Computed values

- Ti₅Ga₂Sb₂ in Cmce, No. 64: r2SCAN average Bader volume per Ti atom 12.0 Å³, average Bader volume per Ga atom 21.5 Å³, average Bader volume per Sb atom 30.4 Å³